DFT results

Q: What does AM05 give for a lead-on-gold substitution (Pb_Au) in cubic NbAu3Te4 (P-43m) (1 in 12)?
A: The energy of substitution is 0.84 eV.

Q: What does DFT-r2SCAN give for a (110) film of CaScAu4 (about 10 Å thick, with Cu for the outermost Au)?
A: The DOS within ~0.2 eV of E_F is 0.558 states/eV per atom.

Q: What does DFT-HSE06 give for trigonal Ba3Se2Po(10-10) (P-3m1) (4.1 Å film)?
A: The surface energy per unit area is 0.59 J/m2.

Q: What does DFT-PBEsol give for orthorhombic Y2SSe2(010) (Immm) (11.2 Å film)?
A: The CBM depth below vacuum is 4.26 eV.

Task: estimate the DFT-HSE06 result for Li substituting for Cu in chalcopyrite CuGaTe2 (I-42d) (1 in 8).
Answer: calculated largest eigenvalue gap in the neighborhood of the Fermi level 1.405 eV and calculated ε(lowest unoccupied) − ε(highest occupied) 1.405 eV
Experiment gives undoped CuGaTe2 (chalcopyrite, I-42d) a band gap of 1.2 eV (300 K).

Task: estimate the r2SCAN+D3(BJ) result for a selenium-on-iodine substitution (Se_I) (1-fold site) in triclinic TeI4 (P-1) (1 in 24) (remark: doubtful).
Answer: total spin moment m_s of the cell 0.926 Bohr magnetons

Task: estimate the vdW-DF result for BaCaPt2Ga2 (P-3m1).
Answer: DOS within ~0.2 eV of E_F 0.526 states/eV per atom

Q: What does DFT-r2SCAN give for the (100) surface of Sc5GeSe5 (C2/m) (11.4 Å film)?
A: The surface energy per unit area is 1.31 J/m2.

Task: estimate the MS-B86bl result for a manganese-on-iron substitution (Mn_Fe) in orthorhombic Al3FeSi2 (Pbcn) (1 in 4).
Answer: energy of substitution 0.39 eV

Q: What does DFT-r2SCAN give for tetragonal GaCuSrN(100) (P4/nmm) (3.7 Å film) (remark: doubtful)?
A: The DOS within ~0.2 eV of E_F is 0.285 states/eV per atom.

Q: What does DFT-r2SCAN give for tetragonal InTa3 (P4/mmm)?
A: The a is 3.432 Å, the lattice parameter c is 6.353 Å, the density ρ is 14.60 g/cm3, the mean nearest-neighbour distance is 2.868 Å and the mean bond length at the Ta site for 9-fold coordination is 2.894 Å.

Task: estimate the optB88-vdW result for a tellurium-on-sulfur substitution (Te_S) (next to 2 Sn and 1 Zr) in monoclinic Sn2TiZrS8 (P2/m) (1 in 16).
Answer: DOS within ~0.4 eV of E_F 0.247 states/eV per atom

Task: estimate the DSH result for a neutral Cd vacancy in CdGa2O4 (P-42m) (28-atom cell).
Answer: calculated ε(lowest unoccupied) − ε(highest occupied) 3.329 eV, total spin moment m_s of the cell 2 Bohr magnetons and largest local spin magnetic moment μ_spin 0.483 Bohr magnetons

Task: estimate the DFT-HSE06 result for an iodine-on-selenium substitution (I_Se) in tetragonal In2MgSe4 (I-4) (1 in 20) (remark: doubtful: it includes the strain energy of another functional's geometry).
Answer: energy of substitution 1.68 eV

Task: estimate the DFT-HSE06 result for monoclinic Mg3SeTe2(010) (Cc) (6.7 Å film).
Answer: CBM depth below vacuum 2.99 eV

Task: estimate the DFT-r2SCAN result for a neutral Al vacancy (site 1 of 3) in AgAl6 (I4/mmm) (35-atom cell, Ag-rich).
Answer: formation energy E_f 0.76 eV

Q: What does DFT-r2SCAN give for tetragonal CoFe2(110) (I4/mmm) (7.9 Å film)?
A: The surface energy per unit area is 2.70 J/m2.

Q: What does DFT-r2SCAN give for the (010) surface of Rh3Zn2Al (Cmmm) (6.3 Å film)?
A: The mean nearest-neighbour distance is 2.546 Å, the film thickness t from the outermost nuclear positions is 4.385 Å and the minimum nearest-neighbour distance is 2.533 Å.

Task: estimate the DFT-r2SCAN result for monoclinic Nb11AsTe4 (Cm).
Answer: DOS within ~0.4 eV of E_F 0.555 states/eV per atom

Task: estimate the WC result for orthorhombic Rh5CrV2 (Amm2) (remark: not the ground state).
Answer: calculated bandgap 0.00 eV

Q: What does DFT-r2SCAN give for a neutral Cl-on-Br antisite in Sr3AsClBr2 (P4/mmm) (28-atom cell, from the pure elements)?
A: The formation energy E_f is -0.37 eV.

Q: What does r2SCAN+SOC give for hexagonal AlTaZrC(10-10) (P63mc) (13.7 Å film)?
A: The electron work function is 3.94 eV.

Q: What does DFT-HSE06 give for a silicon-on-carbon substitution (Si_C) (site 3 of 3) in rhombohedral W2NbTaC3 (R3m) (1 in 12)?
A: The energy of substitution is 3.17 eV.

Task: estimate the DFT (LDA) result for a neutral tin-site vacancy (V_Sn) in monoclinic Sn4Ag (C2/m) (30-atom cell).
Answer: DOS within ~0.4 eV of E_F 0.430 states/eV per atom